Calculated properties

At the DFT-r2SCAN level, TiTaN2 in R-3m shows a mean atomic volume of 10.1 Å^3/atom.
At the DFT-r2SCAN level, orthorhombic Mg-Ta-Nb compound MgTaNb in Cmme, #67 shows a magnetization M of 0.00 μ_B/atom.
At the DFT-r2SCAN level, orthorhombic lithium thorium oxide (Li2ThO3) in Immm, #71 shows a ρ of 6.40 g/cm3 and a cohesion energy of 5.81 eV per atom.
According to DFT-r2SCAN, tetragonal rubidium scandium titanium oxide (RbScTiO4) in I-4, #82 has a magnetization M of 0.00 μ_B/atom.
According to DFT-PBE, Li2Sm2CS2 in R-3m has a mean atomic volume of 18.3 Å^3/atom.
At the r²SCAN+rVV10 level, triclinic sodium osmium oxide (NaOs2O4) in P-1, #2 shows a mean atomic volume of 12.3 Å^3/atom.
At the DFT-r2SCAN level, tetragonal magnesium indium telluride (MgIn2Te4) in I-4, #82 shows a theoretical band gap of 1.72 eV.
According to DFT-r2SCAN, tetragonal zirconium hydride (Zr4H3) in I4_1/amd, #141 has a mean atomic volume of 14.7 Å^3/atom.